First-principles data

Within r²SCAN, ZrYC2 in P4/mmm is found to have an in-plane ρλ product of 9.724 10⁻¹⁶ Ω m² and an out-of-plane (c-axis) ρλ product of 9.867 10⁻¹⁶ Ω m².

PtIrW2 in I4/mmm was studied in r²SCAN, where its in-plane ρλ product equals 7.611 10⁻¹⁶ Ω m², its out-of-plane (c-axis) ρλ product equals 12.64 10⁻¹⁶ Ω m² and its energy relative to the Pmm2 phase equals 45.76 meV/atom.

Within PBEsol, BaY3 in P4/mmm is found to have an in-plane ρλ product of 10.47 10⁻¹⁶ Ω m² and an out-of-plane (c-axis) ρλ product of 24.66 10⁻¹⁶ Ω m².

Al2NiPt in P4/mmm was studied in PBEsol, where its in-plane ρλ product equals 8.223 10⁻¹⁶ Ω m², its out-of-plane (c-axis) ρλ product equals 8.615 10⁻¹⁶ Ω m² and its energy relative to the Fm-3m phase equals 18.86 meV/atom.

fcc elemental silver (+0.8% [111] uniaxial strain) was studied in WC, where its in-plane ρλ product equals 8.557 10⁻¹⁶ Ω m², its out-of-plane (c-axis) ρλ product equals 8.610 10⁻¹⁶ Ω m², its ΔE vs. the undeformed cell equals 0.507 meV/atom and its uniaxial stress (tension positive) equals 1.290 GPa.

Within PBEsol, Zn2Ni3In in R-3m is found to have an in-plane ρλ product of 14.46 10⁻¹⁶ Ω m², an out-of-plane (c-axis) ρλ product of 7.509 10⁻¹⁶ Ω m², a Poisson's ratio (Voigt–Reuss–Hill average) of 0.374, a longitudinal sound velocity vl (polycrystalline) of 4.489 km s⁻¹, a transverse sound velocity vt of the polycrystalline aggregate of 2.015 km s⁻¹ and an elastic Debye temperature θD of 281.4 K.

Ag5Sc in P-62m was studied in PBEsol, where its in-plane ρλ product equals 14.44 10⁻¹⁶ Ω m², its out-of-plane (c-axis) ρλ product equals 10.20 10⁻¹⁶ Ω m², its Poisson's ratio (Voigt–Reuss–Hill average) equals 0.355, its longitudinal sound velocity vl (polycrystalline) equals 4.101 km s⁻¹, its transverse sound velocity vt of the polycrystalline aggregate equals 1.947 km s⁻¹ and its elastic Debye temperature θD equals 252.3 K.

rock-salt zirconium mononitride (+3% [111] uniaxial strain) was studied in PBEsol, where its in-plane ρλ product equals 6.893 10⁻¹⁶ Ω m², its out-of-plane (c-axis) ρλ product equals 6.983 10⁻¹⁶ Ω m², its ΔE vs. the undeformed cell equals 10.68 meV/atom and its uniaxial stress (tension positive) equals 9.848 GPa.

Ni2TaMg in P4/mmm was studied in r²SCAN, where its in-plane ρλ product equals 11.51 10⁻¹⁶ Ω m² and its out-of-plane (c-axis) ρλ product equals 14.89 10⁻¹⁶ Ω m².

Within r²SCAN, ZrSi2 (zirconium disilicide) in P6/mmm is found to have an in-plane ρλ product of 8.174 10⁻¹⁶ Ω m², an out-of-plane (c-axis) ρλ product of 8.232 10⁻¹⁶ Ω m² and an energy relative to the Cmcm phase of 364.6 meV/atom.

Within r²SCAN, AuPtLa2 in R-3m is found to have an in-plane ρλ product of 17.36 10⁻¹⁶ Ω m² and an out-of-plane (c-axis) ρλ product of 16.31 10⁻¹⁶ Ω m².

Within PBEsol, Ir2HfSc in P4/mmm is found to have an in-plane ρλ product of 19.98 10⁻¹⁶ Ω m² and an out-of-plane (c-axis) ρλ product of 6.345 10⁻¹⁶ Ω m².

Zn2Rh3Mo in P4/mmm was studied in PBEsol, where its in-plane ρλ product equals 6.785 10⁻¹⁶ Ω m², its out-of-plane (c-axis) ρλ product equals 13.79 10⁻¹⁶ Ω m², its Poisson's ratio (Voigt–Reuss–Hill average) equals 0.307, its longitudinal sound velocity vl (polycrystalline) equals 5.734 km s⁻¹, its transverse sound velocity vt of the polycrystalline aggregate equals 3.026 km s⁻¹ and its elastic Debye temperature θD equals 422.7 K.

Al2PtTi in P4/mmm (at the lattice parameters of TiNiAl2) was studied in r²SCAN, where its in-plane ρλ product equals 18.39 10⁻¹⁶ Ω m² and its out-of-plane (c-axis) ρλ product equals 17.72 10⁻¹⁶ Ω m².

Within PBEsol, GaSc2YN in P4/mmm is found to have an in-plane ρλ product of 20.39 10⁻¹⁶ Ω m², an out-of-plane (c-axis) ρλ product of 19.68 10⁻¹⁶ Ω m², a Poisson's ratio (Voigt–Reuss–Hill average) of 0.200, a longitudinal sound velocity vl (polycrystalline) of 6.709 km s⁻¹, a transverse sound velocity vt of the polycrystalline aggregate of 4.111 km s⁻¹ and an elastic Debye temperature θD of 517.5 K.

BaCaZn in I4mm was studied in r²SCAN, where its in-plane ρλ product equals 17.41 10⁻¹⁶ Ω m² and its out-of-plane (c-axis) ρλ product equals 18.94 10⁻¹⁶ Ω m².

Within r²SCAN, Cu2AsTe in P-6m2 is found to have an in-plane ρλ product of 9.802 10⁻¹⁶ Ω m² and an out-of-plane (c-axis) ρλ product of 7.036 10⁻¹⁶ Ω m².

Within PBEsol, RhRuCa2Ge2 in P-4m2 is found to have an in-plane ρλ product of 19.30 10⁻¹⁶ Ω m², an out-of-plane (c-axis) ρλ product of 26.72 10⁻¹⁶ Ω m², a Poisson's ratio (Voigt–Reuss–Hill average) of 0.246, a longitudinal sound velocity vl (polycrystalline) of 4.806 km s⁻¹, a transverse sound velocity vt of the polycrystalline aggregate of 2.788 km s⁻¹ and an elastic Debye temperature θD of 339.6 K.

tetragonal cesium superoxide in I4/mmm was studied in r²SCAN, where its in-plane ρλ product equals 23.64 10⁻¹⁶ Ω m² and its out-of-plane (c-axis) ρλ product equals 8.165 10⁻¹⁶ Ω m².

Within r²SCAN, TiGe in P63/mmc is found to have an in-plane ρλ product of 43.08 10⁻¹⁶ Ω m² and an out-of-plane (c-axis) ρλ product of 32.05 10⁻¹⁶ Ω m².

Within r²SCAN, TiPtRu2 in P4/mmm is found to have an in-plane ρλ product of 5.798 10⁻¹⁶ Ω m² and an out-of-plane (c-axis) ρλ product of 6.684 10⁻¹⁶ Ω m².

ZrBe2 in P6/mmm was studied in PBEsol, where its in-plane ρλ product equals 12.70 10⁻¹⁶ Ω m² and its out-of-plane (c-axis) ρλ product equals 6.774 10⁻¹⁶ Ω m².

GaInYSc in P4mm (at the lattice parameters of LaYInGa) was studied in PBEsol, where its in-plane ρλ product equals 15.23 10⁻¹⁶ Ω m² and its out-of-plane (c-axis) ρλ product equals 17.40 10⁻¹⁶ Ω m².

AlTiC2 in P-6m2 was studied in r²SCAN, where its in-plane ρλ product equals 13.14 10⁻¹⁶ Ω m² and its out-of-plane (c-axis) ρλ product equals 5.958 10⁻¹⁶ Ω m².

fcc palladium (+1.6% [111] uniaxial strain) was studied in BLYP, where its in-plane ρλ product equals 4.585 10⁻¹⁶ Ω m², its out-of-plane (c-axis) ρλ product equals 5.531 10⁻¹⁶ Ω m², its ΔE vs. the undeformed cell equals 1.399 meV/atom and its uniaxial stress (tension positive) equals 1.740 GPa.

Within PBEsol, BaZnAl3 in I4mm is found to have an in-plane ρλ product of 15.96 10⁻¹⁶ Ω m², an out-of-plane (c-axis) ρλ product of 22.60 10⁻¹⁶ Ω m², a Poisson's ratio (Voigt–Reuss–Hill average) of 0.209, a longitudinal sound velocity vl (polycrystalline) of 5.118 km s⁻¹, a transverse sound velocity vt of the polycrystalline aggregate of 3.103 km s⁻¹ and an elastic Debye temperature θD of 364.4 K.

bct indium was studied in r2SCAN+SOC, where its in-plane ρλ product equals 7.889 10⁻¹⁶ Ω m² and its out-of-plane (c-axis) ρλ product equals 6.997 10⁻¹⁶ Ω m².

AuAlBa2 in P3m1 (at the lattice parameters of Ba2MgAu) was studied in r²SCAN, where its in-plane ρλ product equals 26.00 10⁻¹⁶ Ω m² and its out-of-plane (c-axis) ρλ product equals 28.77 10⁻¹⁶ Ω m².

NiAu2Ba in R-3m was studied in r²SCAN, where its in-plane ρλ product equals 10.46 10⁻¹⁶ Ω m² and its out-of-plane (c-axis) ρλ product equals 53.43 10⁻¹⁶ Ω m².

V2Ti in I4/mmm was studied in N12, where its in-plane ρλ product equals 4.314 10⁻¹⁶ Ω m² and its out-of-plane (c-axis) ρλ product equals 7.537 10⁻¹⁶ Ω m².

Au3In in I4/mmm was studied in PBEsol, where its in-plane ρλ product equals 9.662 10⁻¹⁶ Ω m² and its out-of-plane (c-axis) ρλ product equals 12.70 10⁻¹⁶ Ω m².

Within LDA, ZnMo2 in P-3m1 is found to have an in-plane ρλ product of 11.60 10⁻¹⁶ Ω m² and an out-of-plane (c-axis) ρλ product of 15.95 10⁻¹⁶ Ω m².